Calculated properties

Within rev-vdW-DF2//r2SCAN+rVV10, the etch step (*NH)3SiF + HF(g) + H2O(g) → (*NH)2SiF2 + *NH2 + H2O(g) (HF breaking the Si-N back bond, with H2O as the proton's relay; NH in place of three of the site's O neighbours) on α-cristobalite SiO2(101) with 4.9 ≡Si-OH per nm² (one OH per surface Si bearing it) (1.63 nm² cell) (remark: r2SCAN+rVV10 missed its lab check on barriers; a lower path may exist) is found to have an Ea from the adsorbed state of 1.17 eV, a transition state energy with respect to the separated reactants of -0.04 eV and an Ea,rev (from an intermediate) of 1.01 eV. The reaction GeH3C4H9(g) → GeH2C4H9* + H* (dissociative adsorption) at the two atoms of one dimer (bare Si and bare Si) on otherwise chlorine-terminated Si(001) 2x1 surface (2.36 nm² cell) was studied in r2SCAN+rVV10 (remark: this method missed its lab check on barriers), where its Ea from the adsorbed state equals 0.31 eV, its ETS relative to separated reactants equals -0.76 eV, its barrier for the reverse reaction equals 1.66 eV and its overall kinetic barrier (largest cumulative energy climb between any state and a later one) equals 0.31 eV. The reaction SiMe3(NMe2) → SiMe3* + NMe2* (SiMe3(NMe2) = (dimethylamino)trimethylsilane) on bare amorphous HfO2 (1.19 nm² cell) was studied in ωB97M-V//r2SCAN+rVV10 (remark: r2SCAN+rVV10 missed its lab check on barriers; a lower path may exist; one patch of a glass that a learned potential made), where its activation barrier relative to the adsorbed state equals 0.74 eV and its ETS relative to the separated reactants equals -1.17 eV. Within optB88-vdW//r2SCAN+rVV10, the reaction O-H* + Ru(EtCp)2 → O-Ru(EtCp)* + EtCpH (Ru(EtCp)2 = bis(ethylcyclopentadienyl)ruthenium) on hydroxylated monoclinic ZrO2 (-111) surface with a bridging OH density of 4.5 nm⁻² (1.33 nm² cell) (remark: r2SCAN+rVV10 missed its lab check on barriers) is found to have an activation barrier relative to the adsorbed state of 1.68 eV and an ETS relative to the separated reactants of 0.53 eV. Within ωB97M-V//r2SCAN+rVV10, the reaction C2H2(g) → C2H2* (addition to dangling bonds; one C atom bonds to the bare site) at a bare Si atom at a step's edge on otherwise H-covered 4H-SiC(000-1) with bilayer steps (a neighbouring Si bears H, 2.62 nm² cell) (remark: r2SCAN+rVV10 missed its lab check on barriers; a lower path may exist) is found to have an Ea from the adsorbed state of 0.17 eV, an ETS relative to separated reactants of -0.08 eV, a barrier for the reverse reaction of 1.16 eV and an overall kinetic barrier (largest cumulative energy climb between any state and a later one) of 0.17 eV. The reaction N-H* + SiMe3Cl → N-SiMe3* + HCl (first ligand exchange) on β-Si3N4(0001) with 6.0 NH2 and 6.0 NH per nm² (1.50 nm² cell) was studied in rev-vdW-DF2//r2SCAN+rVV10 (remark: r2SCAN+rVV10 missed its lab check on barriers), where its Ea from the adsorbed state equals 1.04 eV, its ETS relative to separated reactants equals 0.64 eV, its reverse reaction barrier measured from an intermediate equals 0.53 eV and its effective energy barrier including the desorption step (largest climb from any state to any later state) equals 1.04 eV. Within r2SCAN+rVV10, the reaction Cl* + H* → HCl(g) (recombinative desorption) at neighbouring atoms of two dimers in one row (Ge-Cl and Ge-H) on otherwise clean Si(001)-2×1, with its top three layers of Ge (2.36 nm² cell) (remark: this method missed its lab check on barriers; a state with two lone dangling bonds may have a lower, spin-polarized form) is found to have a forward activation energy of 1.27 eV and an effective energy barrier including the desorption step (largest climb from any state to any later state) of 1.71 eV. Within rev-vdW-DF2//r2SCAN+rVV10, the etch step CH3Cl(g) → CH3 (on 2 Cu) + Cl (on 4 Cu) (CH3Cl breaking its C-Cl bond) on Cu (100) surface, no adsorbates (1.01 nm² cell) (remark: not checked against measurements) is found to have an Ea from the adsorbed state of 0.65 eV, a transition state energy with respect to the separated reactants of 0.29 eV, a reverse activation barrier, Ea,rev of 1.66 eV and an overall barrier height, max(Ej − Ei) for state j after state i of 0.65 eV. Within r2SCAN+rVV10, the reaction SiHCl3(g) → SiHCl2* + Cl* (dissociative adsorption) at two bonded surface atoms (bare Ge and bare Ge) on otherwise H-passivated Ge(110) surface (1.36 nm² cell) (remark: this method missed its lab check on barriers) is found to have an Ea from the adsorbed state of 0.46 eV, an ETS relative to separated reactants of 0.10 eV, a barrier for the reverse reaction of 1.69 eV and an overall kinetic barrier (largest cumulative energy climb between any state and a later one) of 0.46 eV. The reaction O-H* + Si(nBu)(OH)3 → O-Si(nBu)(OH)2* + H2O (Si(nBu)(OH)3 = butyltrihydroxysilane) on a-Al2O3 with an OH site density of 7.2 sites/nm² (1.11 nm² cell) was studied in r2SCAN+rVV10 (remark: this method missed its lab check on barriers; a lower path may exist; one patch of a glass that a learned potential made; the saddle covers only part of the step; the slab has a lower form), where its activation barrier relative to the adsorbed state equals 1.20 eV and its ETS relative to the separated reactants equals -0.85 eV. The reaction Cl* + H* → HCl(g) (recombinative desorption) at neighbouring atoms of two dimers in one row (Si-Cl and Si-H) on otherwise clean Si(001)-2×1 with one P atom in the nearest top site of the same kind that isn't bonded to the site (2.36 nm² cell) was studied in HSE06-D3(BJ)//r2SCAN+rVV10 (remark: r2SCAN+rVV10 missed its lab check on barriers; a lower path may exist; no saddle was found), where its forward activation energy equals 2.74 eV. Within HSE06-D3(BJ)//r2SCAN+rVV10, the reaction GaCH3(g) + H* → GaH(CH3)* (insertion in a surface bond) at a surface Ga atom on H-covered GaN(0001) (H on three top atoms in four, 1.05 nm² cell) (remark: not checked against measurements) is found to have an Ea from the adsorbed state of 1.55 eV and an ETS relative to separated reactants of -0.96 eV.